Stillinger-Weber (force field) run on ZnCd2Se3 [Imm2, No. 44] finished: volume = 25.9 Å³ per atom
r2SCAN run on AlSc3Ga2N4P2 [Cm, No. 8] finished: volume = 15.8 Å³ per atom
r2SCAN+rVV10 run on InPt4La [F-43m, No. 216] finished: volume = 18.8 Å³ per atom
PBEsol run on Zn5S3Se2 [Imm2, No. 44] finished: volume = 20.4 Å³ per atom
EAM (force field) run on NiCoTi2 [Amm2, No. 38] (remark: doubtful: it relaxed to a cell whose proportions differ from the given one's by over 8%) finished: volume = 14.3 Å³ per atom
LDA run on Sn3Si2 [Imma, No. 74] finished: volume = 27.0 Å³ per atom
PET-OMat-S (machine-learned potential) run on LaFeIrSi2 [I-4m2] finished: volume = 17.1 Å³ per atom
PET-MAD-S 1.6 (machine-learned potential) run on AlGa2Pd4Ca [R-3m, No. 166] finished: volume = 16.9 Å³ per atom